First-principles data

Zr$_{2}$TiGa$_{2}$ (101) (P4/mbm, No. 127) (film 6.6 angstroms in thickness) was studied in r²SCAN (remark: doubtful), where its electron work function equals 3.61 eV.
Within GGA-PBEsol, HfSe (100) (I4$_{1}$md, No. 109) (film 10.6 angstroms in thickness) (remark: doubtful) is found to have an electron work function of 4.13 eV.
Within r²SCAN, a (110)-oriented slab of Nb$_{5}$Pd$_{4}$As$_{4}$ (approximately 7 Å thick, with Au on the outermost Pd sites) is found to have an electron work function of 4.68 eV.
La$_{4}$YIn$_{5}$ (110) (P4/mmm, No. 123) (film 8.1 angstroms in thickness) was studied in HSE (remark: doubtful: the cell's symmetry or starting geometry may have kept it from a lower structure), where its electron work function equals 3.41 eV.
Within r²SCAN, MnFe$_{2}$PdNi$_{2}$ (110) (P4mm, No. 99) (film 7.4 angstroms in thickness) is found to have an electron work function of 4.47 eV.
Mn$_{6}$Co$_{5}$Ge (010) (Cmmm, No. 65) (film 18.1 angstroms in thickness) was studied in GGA-PBEsol, where its electron work function equals 4.84 eV.
Ti$_{2}$TaCu$_{6}$ (11-20) (P6/mmm, No. 191) (film 10.9 angstroms in thickness) was studied in GGA-PBEsol, where its electron work function equals 4.92 eV.
Within LDA, MgCuZn$_{2}$Se$_{4}$ (100) (I-42m, No. 121) (film 14.0 angstroms in thickness) (remark: doubtful) is found to have an electron work function of 5.30 eV.
Within r²SCAN, a (110) film of LaCu2 (about 13 Å thick, with Ag for the outermost Cu) is found to have an electron work function of 3.44 eV.
A neutral aluminum antisite on the magnesium site in a sheet of Mg$_{2}$Al$_{2}$S$_{2}$Se$_{3}$ (supercell size: 36 atoms) was studied in r²SCAN, where its electron work function equals 2.99 eV.
The (10-11) surface of Au3Al2 (R-3m) (10.5 Å film) was studied in HSE, where its electron work function equals 4.51 eV.
WRuGe$_{2}$ (110) (Fm-3m, No. 225) (film 6.5 angstroms in thickness) was studied in r²SCAN, where its electron work function equals 4.57 eV.
RhPt$_{2}$Ga$_{2}$ (11-20) (P-3m1, No. 164) (film 8.2 angstroms in thickness) was studied in HSE, where its electron work function equals 4.80 eV.
Within r²SCAN, Au$_{2}$AgAl (110) (P4/mmm, No. 123) (film 6.6 angstroms in thickness) is found to have an electron work function of 4.59 eV.
MnFeAl (100) (P4/nmm, No. 129) (film 7.0 angstroms in thickness) was studied in r²SCAN, where its electron work function equals 3.64 eV.
A (100)-oriented slab of YRu$_{2}$GeSi (ca. 8 Å thick) was studied in GGA-PBEsol, where its electron work function equals 4.47 eV.
CrMoCN (11-20) (P-3m1, No. 164) (film 6.9 angstroms in thickness) was studied in r²SCAN+rVV10 (remark: doubtful), where its electron work function equals 4.25 eV.
The (10-10) surface of IrGa2 (P-62m) (6.1 Å film) was studied in r²SCAN, where its electron work function equals 4.84 eV.
Within N12, a (010) film of Co2Ni3As2 (about 11 Å thick (on the ordered crystal's own axes), with Fe for the outermost Co) is found to have an electron work function of 3.74 eV.
Co$_{2}$ZnAl$_{3}$ (110) (P4/mmm, No. 123) (film 4.0 angstroms in thickness) was studied in GGA-PBEsol, where its electron work function equals 4.67 eV.
Within r²SCAN, ordered Ta$_{0.5}$Nb$_{0.5}$W (110) (Fm-3m, No. 225) (film 9.1 angstroms in thickness) is found to have an electron work function of 4.78 eV.
Within r²SCAN, Ti$_{5}$AlPb$_{2}$ (101) (I4/mcm, No. 140) (film 9.3 angstroms in thickness) is found to have an electron work function of 3.87 eV.
Al$_{2}$B$_{3}$As$_{3}$Sb$_{2}$ (010) (Imm2, No. 44) (film 5.6 angstroms in thickness) was studied in HLE17 (remark: doubtful: the cells may differ in a second way, such as a distortion that only some of them made, so their differences needn't come from the stated change), where its electron work function equals 5.52 eV.
Sr$_{2}$AgZn (010) (Amm2, No. 38) (film 4.5 angstroms in thickness) was studied in GGA-PBEsol, where its electron work function equals 2.63 eV.
BaCa$_{4}$Zn (110) (P4/mmm, No. 123) (film 8.1 angstroms in thickness) was studied in r²SCAN+SOC, where its electron work function equals 2.66 eV.
Within LDA, a sheet of Zr3TaTe8 (R-3m) (2 layers) is found to have an electron work function of 4.97 eV.
The (100) surface of La3Ni2Ge2 (Immm) (6.4 Å film) was studied in GGA-PBEsol, where its electron work function equals 3.07 eV.
A two-dimensional structure of Ag$_{2}$MoBr$_{6}$ (R-3, No. 148) (layer number N = 1) was studied in LDA, where its electron work function equals 5.98 eV.
PtNi$_{2}$Cu$_{3}$ (11-20) (P3m1, No. 156) (film 7.8 angstroms in thickness) was studied in r²SCAN (remark: doubtful), where its electron work function equals 4.56 eV.
Within r²SCAN, Ti$_{2}$V$_{2}$Mn (110) (I4/mmm, No. 139) (film 4.3 angstroms in thickness) (remark: doubtful) is found to have an electron work function of 4.38 eV.
Within GGA-PBEsol, MoSiC$_{2}$ (11-20) (R3m, No. 160) (film 9.3 angstroms in thickness) is found to have an electron work function of 4.68 eV.
Within HSE, the (10-11) surface of Ni3Sn2 (R-3m) (13.2 Å film) is found to have an electron work function of 4.43 eV.